Calculated properties

Calculations on BaSm2PdO5 [#127] with r²SCAN yield an average Bader volume of Ba of 22.7 Å³, an average Bader volume of Sm of 14.5 Å³, an average Bader volume of Pd of 16.2 Å³ and an average Bader volume of O of 12.6 Å³.